Q: What does PBEsol give for a (110)-oriented surface of TiMnGa2 [Pmmm, orthorhombic] (8.8 Å slab)?
A: The net magnetic moment is 0.5 μB/atom.

Task: estimate the rev-vdW-DF2 result for an iron-on-platinum substitution (FePt) (site 3 of 3) in Pt3Se4Te2 [P3m1, trigonal] (on 1 of 12 sublattice sites).
Answer: substitution energy 0.4 eV